DFT results

DFT-HSE06 predicts that a titanium dopant on a lanthanum site (TiLa) in hexagonal lanthana (charge +2, spin 1/2, about Cs symmetry, nucleus: La with 7 O at 2.35 to 2.83 Å, 4.98 Å from the atom with the most spin, mean of 2 alike) (remark: the isotropic part lacks core polarization) has a ¹³⁹La Fermi contact hyperfine coupling of 1.88 MHz and a b(¹³⁹La) (A∥ = a_iso + 2b) of 0.61 MHz.